Within r2SCAN+rVV10, BaIn$_2$ThTe$_4$ [No. 10] is found to have a ΔE(VB1–VB2) of 1.05 eV.

Within r2SCAN+rVV10, Na2CeCl6 [R-3] is found to have a ΔE(VB1–VB2) of 0.00 eV.

Within r2SCAN, K$_2$PdH$_4$ [No. 139] is found to have a ΔE(VB1–VB2) of 0.55 eV.

Within r2SCAN, Y$_4$Ti$_3$GeO$_{14}$ [No. 166] is found to have a ΔE(VB1–VB2) of 0.13 eV.